DFT results

DFT (PBEsol) predicts that c-boron nitride (remark: doubtful: it includes the strain energy of another functional's geometry) has a ΔE (vs. P63/mmc phase) of -35.33 meV per atom.

DFT (PBE) gives a sheet of Hf2ZrS4Se2 (+1.6% uniaxial strain along a shortest lattice vector) an electron affinity of 5.11 eV.